crystal; system; functional; remark; isotropic ⁹¹Zr hyperfine coupling a [MHz]
monoclinic zirconium dioxide; Ag atom occupying a Zr lattice site (AgZr), charge -2, spin 1/2, about C1 symmetry, nucleus: Zr with 7 O at 1.99 to 2.28 Å, 3.71 Å from the atom with the most spin; PBEsol on HSE06 geometries; "hardly checked against measurements for such a metal; the isotropic part is numerically unsure by about 3 MHz; the isotropic part lacks core polarization"; -11.3